tetragonal TaNbSn4 (No. 97) / HSE06 / calculated E_g 0.00 eV
monoclinic CaLaCuTe3(010) surface (No. 11), 6.4 Å film / HSE03 / calculated E_g 0.92 eV